First-principles data

Formula & Symmetry & Functional & Result \\
\hline
trigonal Rb$_2$LuScS$_4$ & P$\bar{3}$m1 & r2SCAN+rVV10 & 4p orbital population per Rb atom (occupied states) 6.0; occupied Rb 4p band center relative to the valence band maximum -10.50 eV; 5d orbital population per Lu atom (occupied states) 1.9; 4f orbital population per Lu atom (occupied states) 14; occupied Lu 4f band center relative to the valence band maximum -3.51 eV; 3d orbital population per Sc atom (occupied states) 1.5 \\
hexagonal Ba$_4$Au$_3$Ge$_5$ & P$\bar{6}$m2 & r²SCAN & volume per atom 28.3 Å^3/atom \\
Fe(IO3)3 & P63 & r2SCAN shifted to the HSE06 gap & photon energy hν at the 1 per micron onset of direct absorption 3.81 eV; calculated E$_{onset}$ − E$_g$ 0.07 eV; photon energy hν at the 10 per micron onset of direct absorption 4.09 eV; 589 nm absorption coefficient due to k-conserving transitions 0.00 per μm; ideal PCE at 0.5 μm absorber thickness (direct transitions only) 0.2 % \\
triclinic ZnSb$_4$(NH$_3$)$_6$S$_7$ & P$\bar{1}$ & r2SCAN+rVV10 & 2p orbital population per N atom (occupied states) 4.4; occupied N 2p band center relative to the valence band maximum -5.68 eV; 1s orbital population per H atom (occupied states) 0.5; occupied H 1s band center relative to the valence band maximum -7.05 eV; 3p orbital population per S atom (occupied states) 4.6; occupied S 3p band center relative to the valence band maximum -1.99 eV \\